Calculated properties

Task: estimate the PBEsol result for SnNiCo2 [P4/mmm, No. 123].
Answer: formation energy -0.01 eV per atom